First-principles data

RbAt (110) (#221) / r²SCAN+rVV10 / surface energy per unit area: 0.2 J m⁻²
MgF<sub>2</sub> (#62) / r²SCAN+rVV10 / shear modulus μ: 33 GPa / tensile modulus: 80 GPa; vs measured: MgF2 (rutile, P42/mnm): shear modulus = 54.6 GPa (single crystal, 293 K, Hill average from single-crystal constants, ultrasonic pulse); MgF2 (tetragonal, P42/mnm): Young's modulus = 138.5 GPa
Y<sub>7</sub>ScO<sub>12</sub> (#15) / HSE06 / calculated minimum direct band gap: 5.57 eV / crystallographic density D<sub>x</sub>: 4.94 g/cm^3 / energy above the convex hull of competing phases: 14 meV/atom
ordered Ac$_{2}$Te$_{0.5}$Se$_{0.5}$S$_{2}$ (P2/m) / r²SCAN+rVV10 / average volume per atom: 32 Å³/atom